Na2CdNiF6 (P21/c) by r2SCAN+U -> electron m* at 8° relative to [10−1] 0.55 m_0, effective electron mass m*_e (⊥ to that direction) 0.54 m_0
TlRuTeO6 (P312) by r2SCAN meta-GGA -> m_e* (∥ ab) 1.9 m_0
RbAu4TlP2 (I-4) by r2SCAN+rVV10 -> m_e* (∥ ab) 0.62 m_0, effective electron mass in the c direction 0.52 m_0
Tl4GeSiSe6 (P1) by r2SCAN+rVV10 -> electron m* at 7° relative to [01−1] 0.37 m_0, electron m* at 25° relative to [1−1−1] 0.63 m_0, electron m* at 9° relative to [111] 0.90 m_0
Ca4Nb2O9 (P1) by r2SCAN meta-GGA -> m_e* at 7° from a 0.89 m_0, electron m* at 9° relative to [01−1] 2.5 m_0
BaZnPuO5 (C2/c) by r2SCAN meta-GGA -> effective mass of electrons at an angle of 2° to the crystallographic c axis 4.1 m_0, effective electron mass in the b direction 13 m_0, electron eff. mass (2° off the (100) normal) 28 m_0
Ca2Bi10O17 (Cm) by r2SCAN+rVV10 -> effective electron mass in the b direction 1.2 m_0, m_e* at 19° from a 1.5 m_0, electron m* at 19° relative to the a–b plane normal 2.2 m_0
AgZn2InTe4 (I-42m) by r2SCAN+rVV10 -> m_e* (∥ ab) 0.10 m_0, effective electron mass in the c direction 0.11 m_0
SrTcCl6 (R-3) by r2SCAN+rVV10 -> m_e* (∥ ab) 6.5 m_0, effective electron mass in the c direction 5.3 m_0
CuSbOSe (Pmc21) by r2SCAN meta-GGA -> electron effective mass along [100] 0.42 m_0, effective electron mass in the b direction 0.62 m_0, effective electron mass in the c direction 0.85 m_0
NaZn(OH)3·3H2O (P-1) by r2SCAN+rVV10 -> m_e* at 5° from a 0.46 m_0, electron effective mass m* along a direction tilted 10° from the reciprocal axis b* 0.55 m_0, effective mass of electrons at an angle of 13° to the crystallographic c axis 0.56 m_0
ZnSiO3 ilmenite by r2SCAN meta-GGA -> m_e* (∥ ab) 0.40 m_0, effective electron mass in the c direction 0.32 m_0